DFT results

Q: What does HSE06 give for ordered Hf3Sn0.5Si0.5 in Pm-3?
A: The isotropic Poisson ratio (VRH) is 0.323, the aggregate compressional wave velocity VP is 3.856 km s⁻¹, the polycrystalline transverse sound velocity is 1.970 km s⁻¹ and the ΘD (elastic) is 239.0 K.

Q: What does optPBE-vdW give for HfPd7 in Fm-3m (at 3 GPa)?
A: The isotropic Poisson ratio (VRH) is 0.347, the aggregate compressional wave velocity VP is 4.658 km s⁻¹, the polycrystalline transverse sound velocity is 2.254 km s⁻¹ and the ΘD (elastic) is 301.6 K.